Simulation summary

BaLaTi2N5 [P4/mmm], uniaxially strained by +0.5% along [001] by LDA → density of states within about 0.2 eV of the Fermi level 0.614 states/eV per atom
Ti3Nb [Pmmn], +0.75% shear strain between [100] and [010] by PBEsol → density of states within about 0.2 eV of the Fermi level 1.288 states/eV per atom, energy relative to the unstrained cell 0.083 meV/atom, shear stress 0.205 GPa
Pt2MoS4Se2 [P-6m2] by HSE06 → density of states within about 0.2 eV of the Fermi level 0.275 states/eV per atom
Ca2Ir4CdSi3 [P-4m2] by vdW-DF3-opt2 → density of states within about 0.2 eV of the Fermi level 0.327 states/eV per atom